Computed values

FeSbO4 in I4_1md, +2.4% (001) biaxial strain / PET-OMat-S (machine-learned potential) / volume 12 Å³/atom
CsBaBi in P4/nmm, at 3 GPa / GLLB-SC / hole mass (harmonic mean over directions) 0.749 m_e